Simulation summary

tetragonal ordered Sc0.5In0.5N (I41/amd), +0.75% isotropic strain within the (001) plane
functional: PET-MAD-S 1.6+D3(BJ) (machine-learned potential)
E(ε) − E(0): 1.411 meV atom⁻¹
average in-plane stress (tensile positive): 2.498 GPa